{"formula": "N-doped Mo(110)/bilayer graphene coincidence interface", "case": "most stable interstitial site, one solute atom per 1.12 nm², matched at 16:22 surface cells, rotated by 6.2°, graphene strained by -0.1% and -2.6%", "xc": "r2SCAN+rVV10", "remark": "not checked against measurements; an idealized interface, with no sites tried inside the graphene", "E_seg relative to an interstitial site in bulk Mo (negative if bound) [eV]": -1.65}